Computed values

Q: What does r²SCAN with half a core hole give for an O atom (neighbours Ga at 1.85 Å (which has 4 O), Zn at 2.04 Å (3 O), Zn at 2.05 Å (5 O), In at 2.14 Å (5 O)) in amorphous InGaZnO4 of low density (5.53 g/cm³) (defect-free, quenched sample 3, 1 eV broadening, energy scale calibrated to ZnO's measured peak) (remark: not checked against measurements; a learned potential made the glass)?
A: The peak cross-section of the O K-edge absorption (1st of 2 peaks) is 1.36 Mb and the peak cross-section of the O K-edge absorption (2nd of 2 peaks) is 1.01 Mb.